r2SCAN+rVV10 with dielectric-dependent hybrid r2SCAN band edges run on I-42d AgAlS2(101) on I-42d ZnGeP2(101), fit 3 (remark: this method missed its lab check) finished: valence offset (film less substrate) = -0.95 eV, conduction offset (film less substrate) = 0.97 eV